DFT results

Compound  Symmetry  System  Theory  Remark  Result  experiment
CuAu-ordered Ga₂PAs  -  +2% biaxial strain in the (001) plane  PBEsol  doubtful  long-wavelength refractive index (mean over directions) 3.579  -
orthorhombic zinc metasilicate (ZnSiO₃)  No. 72  -  PBEsol  -  long-wavelength refractive index (mean over directions) 1.650; lowest optical phonon at the zone centre (negative if imaginary) 14.27 cm⁻¹  ZnSiO3 (amorphous): refractive index = 1.65 (at 589 nm)